formula & space group & system & method & result \\
\hline
Ba2In2Bi2P & #12 & (010) face, 4.3 Å film & r2SCAN meta-GGA & density of states within about 0.2 eV of the Fermi level 0.561 states/eV per atom \\
In2Al5As7 & Cm & Zn substituting for Al (site 2 of 5), 1 in 15 & r2SCAN meta-GGA & lattice constant a 13.59 Å; lattice constant b 4.084 Å; lattice constant c 12.31 Å; mean distance from the doped site to its 4 nearest neighbours 2.453 Å; change in volume per atom -0.099 % \\
ordered Zr2.5Ti0.5GaC & #38 & - & HSE06 hybrid DFT & formation energy -0.78 eV/atom \\
cubic TiAl3 & - & (111) face, 4.6 Å film & GGA-PBEsol & work function 4.43 eV \\